HSE06 gives LiFeI4 (I-4) (remark: not the ground state) an average volume per atom of 43.2 Å³/atom.
optB88-vdW predicts that RbGeSbBr6 (P312) (-1% uniaxial strain along [0001]) (remark: doubtful: it relaxed to a cell whose proportions differ from the given one's by over 8%) has a strain-induced change in total energy of 0.108 meV per atom and a uniaxial stress σ (positive in tension) of -0.094 GPa.
r²SCAN predicts that TaGe (P6̄m2, hexagonal) has an electronic density of states near the Fermi level (within about 0.2 eV) of 0.399 states/eV per atom and a mean magnitude of the group velocity on the Fermi surface of 6.726 10⁵ m/s.
PET-OMAD-S (machine-learned potential) predicts that Cs₄IF₃ (Pm3̄m, cubic) has an average volume per atom of 38.0 Å³/atom.
SevenNet-l3i5 (machine-learned potential) predicts that LiSnNO (R3m, rhombohedral) has an isotropic shear modulus μ (Hill approximation) of 35.67 GPa, a Young's modulus (Voigt–Reuss–Hill average) of 92.12 GPa, an elastic stiffness constant C11 of 175.9 GPa, an elastic stiffness constant C12 of 68.92 GPa, an elastic stiffness constant C13 of 29.49 GPa and an elastic stiffness constant C33 of 97.25 GPa.
HSE06 gives SrIrCuZn (R3m) (-1.5% uniaxial strain along [1-100]) (remark: without LO-TO splitting) a highest-frequency Γ mode without LO–TO splitting of 241 cm⁻¹.
GGA-PBEsol predicts that Ca₂ScNbO₆ (Fm3̄m, cubic) has an average volume per atom of 12.7 Å³/atom.
r²SCAN predicts that CdHg2MgS4 (Cm) has an average volume per atom of 25.0 Å³/atom.